First-principles data

r²SCAN predicts that the (101) surface plane of Cu4MgY5 (P4/mmm) (Cu termination above Y and Cu) has a perpendicular relaxation of the outermost copper atoms away from the slab's central plane of -0.22 angstrom.